Within DFT (r2SCAN), the point defect Pd_{Ga} in wurtzite GaN [P63mc, hexagonal] (lowest-energy configuration for each charge state) (remark: not checked against measurements) is found to have a lowest eigenvalue of the elastic dipole tensor in charge state -1, with the Fermi level at the VBM (positive for lattice expansion) of 5.7 eV, an elastic dipole tensor, middle principal component, q = -1, E_F at VBM, positive if the defect expands the lattice of 8.2 eV and a largest principal value of the elastic dipole tensor in charge state -1 with the Fermi level at the VBM (positive for lattice expansion) of 10.0 eV.

Within hybrid DFT (HSE06), the point defect La_{i} in 3C-SiC [F-43m, cubic] (most stable configuration on the diffusion path) (remark: not checked against measurements) is found to have a lowest eigenvalue of the elastic dipole tensor in charge state +3, with the Fermi level at the VBM (positive for lattice expansion) of 22.9 eV, an elastic dipole tensor, middle principal component, q = +3, E_F at VBM, positive if the defect expands the lattice of 41.2 eV and a largest principal value of the elastic dipole tensor in charge state +3 with the Fermi level at the VBM (positive for lattice expansion) of 44.7 eV.

The H_{i}–N_{i} pair in c-Si (lowest-energy configuration for each charge state) was studied in DD-r²SCAN, where its lowest eigenvalue of the elastic dipole tensor in charge state 0 (positive for lattice expansion) equals 2.7 eV, its middle principal value of the elastic dipole tensor P_ij at q = 0 (positive = expands the crystal) equals 3.0 eV and its elastic dipole tensor, max. principal value (q = 0, > 0 for expansion) equals 20.1 eV.

N on O's site next to a vacancy of Zn in InGaZnO4 [P2/m] (with its cations ordered, in its lowest form at each charge) was studied in hybrid DFT (HSE06) (remark: the supercell may bias an open shell's anisotropy; not checked against measurements), where its lowest eigenvalue of the elastic dipole tensor in charge state -2, with the Fermi level at the VBM (positive for lattice expansion) equals -2.3 eV, its elastic dipole tensor, middle principal component, q = -2, E_F at VBM, positive if the defect expands the lattice equals 5.7 eV and its largest principal value of the elastic dipole tensor in charge state -2 with the Fermi level at the VBM (positive for lattice expansion) equals 7.8 eV.

Nb on Al's site in α-Al2O3 [R-3c] (in its lowest form at each charge) was studied in hybrid DFT (HSE06) (remark: the supercell may bias an open shell's anisotropy; not checked against measurements), where its lowest eigenvalue of the elastic dipole tensor in charge state +1, with the Fermi level at the VBM (positive for lattice expansion) equals 11.3 eV, its elastic dipole tensor, middle principal component, q = +1, E_F at VBM, positive if the defect expands the lattice equals 14.0 eV and its largest principal value of the elastic dipole tensor in charge state +1 with the Fermi level at the VBM (positive for lattice expansion) equals 18.9 eV.

The V_{Hf}–H_{i} pair in ordered Hf0.5Zr0.5O2 [Pc, monoclinic] (ordered alloy, lowest-energy configuration for each charge state) was studied in DD-r²SCAN (remark: not checked against measurements), where its lowest eigenvalue of the elastic dipole tensor in charge state -3, with the Fermi level at the VBM (positive for lattice expansion) equals 3.5 eV, its elastic dipole tensor, middle principal component, q = -3, E_F at VBM, positive if the defect expands the lattice equals 12.2 eV and its largest principal value of the elastic dipole tensor in charge state -3 with the Fermi level at the VBM (positive for lattice expansion) equals 14.5 eV.

Within hybrid DFT (HSE06), the Cl_{O}–V_{O} pair in monoclinic ZrO2 [P21/c, monoclinic] (lowest-energy configuration for each charge state) (remark: the supercell may bias an open shell's anisotropy; not checked against measurements) is found to have a lowest eigenvalue of the elastic dipole tensor in charge state +2, with the Fermi level at the VBM (positive for lattice expansion) of 1.1 eV, an elastic dipole tensor, middle principal component, q = +2, E_F at VBM, positive if the defect expands the lattice of 6.1 eV and a largest principal value of the elastic dipole tensor in charge state +2 with the Fermi level at the VBM (positive for lattice expansion) of 15.4 eV.

Within hybrid DFT (HSE06), the point defect Zr_{Hf} in HfO2 [Pca21, orthorhombic] (lowest-energy configuration for each charge state) (remark: the supercell may bias an open shell's anisotropy; not checked against measurements) is found to have a lowest eigenvalue of the elastic dipole tensor in charge state -1, with the Fermi level at the VBM (positive for lattice expansion) of 1.3 eV, an elastic dipole tensor, middle principal component, q = -1, E_F at VBM, positive if the defect expands the lattice of 5.4 eV and a largest principal value of the elastic dipole tensor in charge state -1 with the Fermi level at the VBM (positive for lattice expansion) of 7.7 eV.

Within DFT (r2SCAN), the point defect Na_{Al} in wurtzite AlN (lowest-energy configuration for each charge state) (remark: not checked against measurements) is found to have a lowest eigenvalue of the elastic dipole tensor in charge state 0 (positive for lattice expansion) of 11.8 eV, a middle principal value of the elastic dipole tensor P_ij at q = 0 (positive = expands the crystal) of 12.5 eV and an elastic dipole tensor, max. principal value (q = 0, > 0 for expansion) of 12.9 eV.

Within hybrid DFT (HSE06), the point defect B_{i} in B1 MgO (most stable configuration on the diffusion path) (remark: the supercell may bias an open shell's anisotropy; not checked against measurements) is found to have a lowest eigenvalue of the elastic dipole tensor in charge state -1, with the Fermi level at the VBM (positive for lattice expansion) of 25.6 eV, an elastic dipole tensor, middle principal component, q = -1, E_F at VBM, positive if the defect expands the lattice of 25.6 eV and a largest principal value of the elastic dipole tensor in charge state -1 with the Fermi level at the VBM (positive for lattice expansion) of 26.8 eV.

Within DD-r²SCAN, the point defect As_{O} in quartz (SiO2) [P3221, trigonal] (lowest-energy configuration for each charge state) (remark: not checked against measurements) is found to have a lowest eigenvalue of the elastic dipole tensor in charge state -1, with the Fermi level at the VBM (positive for lattice expansion) of 3.4 eV, an elastic dipole tensor, middle principal component, q = -1, E_F at VBM, positive if the defect expands the lattice of 7.5 eV and a largest principal value of the elastic dipole tensor in charge state -1 with the Fermi level at the VBM (positive for lattice expansion) of 15.4 eV.

The Ge_{Ti}–V_{Ti} pair in C54 TiSi2 [Fddd, orthorhombic] (most stable configuration on the diffusion path) was studied in DFT (PBEsol) (remark: a rival form or path lies close; not checked against measurements), where its lowest eigenvalue of the elastic dipole tensor (positive for lattice expansion) equals -7.9 eV, its median of the three elastic dipole tensor eigenvalues (positive when the crystal tends to expand) equals 1.7 eV and its P_1 (elastic dipole principal values ordered P_1 ≥ P_2 ≥ P_3, positive for dilatation of the crystal) equals 6.4 eV.

Within hybrid DFT (HSE06), the point defect Ge_{La} in hexagonal La2O3 [P-3m1, trigonal] (lowest-energy configuration for each charge state) (remark: not checked against measurements) is found to have a lowest eigenvalue of the elastic dipole tensor in charge state +1, with the Fermi level at the VBM (positive for lattice expansion) of -7.0 eV, an elastic dipole tensor, middle principal component, q = +1, E_F at VBM, positive if the defect expands the lattice of -7.0 eV and a largest principal value of the elastic dipole tensor in charge state +1 with the Fermi level at the VBM (positive for lattice expansion) of 5.3 eV.

Within hybrid DFT (HSE06), the V_{O}–V_{O} pair in cubic Y2O3 (lowest-energy configuration for each charge state) (remark: the supercell may bias an open shell's anisotropy; not checked against measurements) is found to have a lowest eigenvalue of the elastic dipole tensor in charge state +1, with the Fermi level at the VBM (positive for lattice expansion) of -0.7 eV, an elastic dipole tensor, middle principal component, q = +1, E_F at VBM, positive if the defect expands the lattice of 2.7 eV and a largest principal value of the elastic dipole tensor in charge state +1 with the Fermi level at the VBM (positive for lattice expansion) of 2.9 eV.

The B_{Si}–O_{i} pair in β-Si3N4 (lowest-energy configuration for each charge state) was studied in DFT (r2SCAN) (remark: not checked against measurements), where its lowest eigenvalue of the elastic dipole tensor in charge state -1, with the Fermi level at the VBM (positive for lattice expansion) equals -12.5 eV, its elastic dipole tensor, middle principal component, q = -1, E_F at VBM, positive if the defect expands the lattice equals -6.1 eV and its largest principal value of the elastic dipole tensor in charge state -1 with the Fermi level at the VBM (positive for lattice expansion) equals -3.7 eV.

Within DFT (r2SCAN), P on Ga's site in zinc-blende GaP [F-43m] (in its lowest form at each charge) (remark: not checked against measurements) is found to have a lowest eigenvalue of the elastic dipole tensor in charge state +1, with the Fermi level at the VBM (positive for lattice expansion) of -2.2 eV, an elastic dipole tensor, middle principal component, q = +1, E_F at VBM, positive if the defect expands the lattice of -2.2 eV and a largest principal value of the elastic dipole tensor in charge state +1 with the Fermi level at the VBM (positive for lattice expansion) of 5.9 eV.

The point defect Mn_{i} in beta-Ga2O3 [C2/m, monoclinic] (most stable configuration on the diffusion path) was studied in hybrid DFT (HSE06) (remark: a rival form or path lies close; the supercell may bias an open shell's anisotropy; not checked against measurements), where its lowest eigenvalue of the elastic dipole tensor in charge state +3, with the Fermi level at the VBM (positive for lattice expansion) equals 15.7 eV, its elastic dipole tensor, middle principal component, q = +3, E_F at VBM, positive if the defect expands the lattice equals 18.9 eV and its largest principal value of the elastic dipole tensor in charge state +3 with the Fermi level at the VBM (positive for lattice expansion) equals 22.3 eV.

Al on C's site next to a vacancy of C in C [Fd-3m] (in its lowest form at each charge) was studied in DFT (r2SCAN), where its lowest eigenvalue of the elastic dipole tensor in charge state -2, with the Fermi level at the VBM (positive for lattice expansion) equals -12.8 eV, its elastic dipole tensor, middle principal component, q = -2, E_F at VBM, positive if the defect expands the lattice equals 23.8 eV and its largest principal value of the elastic dipole tensor in charge state -2 with the Fermi level at the VBM (positive for lattice expansion) equals 30.9 eV.